First-principles data

According to DFT-r2SCAN, monoclinic Co1 Na2 Ni1 O4 (Pc) has a net magnetic moment of 0.88 μB per atom.
According to DFT-PBE, orthorhombic Co3 In2 Ni1 (Amm2) has a net magnetic moment of 0.67 μB per atom.
At the SCAN level, trigonal Ag1 Al6 Co3 Pt2 (P-3m1) shows a net magnetic moment of 0.37 μB per atom.
According to DFT-r2SCAN, MnAl2O4 spinel (biaxially strained by -2.4% in the (001) plane) has a net magnetic moment of 0.00 μB per atom.
At the DFT (LDA) level, trigonal ordered NbMo0.5W0.5Fe4 (P3m1) shows a net magnetic moment of 0.20 μB per atom.
At the DFT-r2SCAN level, cubic Fe1 O6 Sr2 Ti1 (Fm-3m) (+1.5% strain applied along the [110] axis) (remark: doubtful) shows a net magnetic moment of 0.40 μB per atom.
According to DFT-PBEsol, MnCoPtNi (Pmmm) (+3% biaxial strain in the (001) plane) (remark: doubtful) has a net magnetic moment of 1.42 μB per atom.
At the PBE+D3(BJ) level, trigonal Pt1 S2 Se2 V1 (P-3m1) (biaxially strained by +0.8% in the (0001) plane) shows a net magnetic moment of 0.20 μB per atom.
At the DFT-PBEsol level, hexagonal Mn1 Se1 (P6_3/mmc) (remark: not the ground state) shows a net magnetic moment of 1.99 μB per atom.
At the DFT (LDA) level, tetragonal As1 K1 Mn1 (P4/nmm) shows a net magnetic moment of 0.00 μB per atom.
According to DFT-r2SCAN, Na2CoV3O10 (Pm) has a net magnetic moment of 0.25 μB per atom.
According to PBE+U, monoclinic Cr1 F7 Fe1 Sr1 (C2/c) has a net magnetic moment of 0.00 μB per atom.
According to DFT-PBEsol, orthorhombic O3 V1 Y1 (Imma) (+2% strain applied along the [010] axis) has a net magnetic moment of 0.40 μB per atom.
At the DFT-r2SCAN level, monoclinic Bi1 Ni2 O6 Sc1 (C2) shows a net magnetic moment of 0.01 μB per atom.
At the DFT-r2SCAN level, orthorhombic La4 Li1 O8 V1 (Cmmm) shows a net magnetic moment of 0.00 μB per atom.
According to DFT-PBE, rhombohedral Bi1 Cu2 Nb1 O6 (R-3) has a net magnetic moment of 0.20 μB per atom.
According to DFT-PBEsol, cubic Al1 Cr4 S8 (F-43m) (in the Mo4AlS8 lattice) has a net magnetic moment of 0.57 μB per atom.
At the RPBE level, L21 Ru2FeSi shows a net magnetic moment of 0.98 μB per atom.
At the DFT-r2SCAN level, CsZnMnF6 (Imma) shows a net magnetic moment of 0.00 μB per atom.
According to DFT-r2SCAN, monoclinic Fe1 Mn6 O12 Sb1 (Cm) has a net magnetic moment of 1.45 μB per atom.
According to DFT-PBEsol, Ni7Au (Fm-3m) (on the lattice of CuNi7) has a net magnetic moment of 0.49 μB per atom.
At the DFT-r2SCAN level, cubic In2 Ni1 O4 (Fd-3m) shows a net magnetic moment of 0.29 μB per atom.
At the DFT-PBE level, cubic SrVO3 (Pm-3m) (-0.5% biaxial strain in the (110) plane) (remark: doubtful) shows a net magnetic moment of 0.07 μB per atom.
At the optB88-vdW level, orthorhombic Co3 Fe1 Mn1 Pd3 (Pmmm) (sheared by +3% between the [100] and [001] axes) shows a net magnetic moment of 1.36 μB per atom.
According to DFT-PBEsol, tetragonal Co3 Cu3 Nb1 V1 (P-4m2) has a net magnetic moment of 0.17 μB per atom.
According to DFT-r2SCAN, Heusler Ni2FeSi (Fm-3m) has a net magnetic moment of 0.87 μB per atom.
At the DFT (LDA) level, MnRu3B2C2 (P-6m2) (remark: doubtful) shows a net magnetic moment of 0.02 μB per atom.
At the PBE+U level, orthorhombic Eu1 Ge2 Ru1 (Pnma) shows a net magnetic moment of 0.00 μB per atom.
At the DFT-r2SCAN level, monoclinic Cs1 Fe1 Mn1 O4 (Cm) shows a net magnetic moment of 0.00 μB per atom.
Measurements on YTiCo11 (ThMn12 type, I4/mmm) find a saturation moment per atom of 0.9946 μB (293 K). According to DFT-PBE, YTiCo11 (Imm2) has a net magnetic moment of 1.15 μB per atom.
At the DFT-HSE06 level, cubic Ba1 La1 O6 Ru2 (Fm-3m) shows a net magnetic moment of 0.30 μB per atom.
At the DFT-r2SCAN level, Ba3VO5 (I4/mcm) shows a net magnetic moment of 0.11 μB per atom.